DFT (PBEsol) predicts that Ge1 Si1 Sn2 in P-4m2, no. 115 (-1% biaxial strain in the (001) plane) has a strain energy of 1.691 meV atom⁻¹ and an avg. in-plane stress (+ = tension) of -0.972 GPa.